Simulation summary

KBiTeS [No. 11]
functional: r2SCAN+rVV10
shear modulus of elasticity: 21 GPa
elastic modulus (E): 51 GPa

Hg$_{4}$CdTe$_{5}$ [No. 82]
functional: r2SCAN+rVV10
elongation of the equilibrium crystal shape: 1.16
flatness of the crystal's equilibrium form: 1
Wulff area fraction of the main facet family: 55 %
Wulff-averaged surface energy: 0.27 J/m2
nanoparticle formation energy (size 5 nm): -0.151 eV per atom
Wulff crystal sphericity: 0.91

RhCdSn [No. 129]
functional: r²SCAN
ρ: 9.24 g/cc
signed distance to the hull of all other phases (positive above): 42 meV atom⁻¹
energy of cohesion: 3.55 eV per atom
D(E$_{F}$): 0.61 per eV per atom

Ag$_{3}$TaTe$_{3}$Se [No. 160]
functional: an optimally tuned hybrid (PBE-based)
tuned amount of Fock exchange in the short range: 26.6 %
Wannier spread Ω of the orbital used for tuning: 3.40 Å²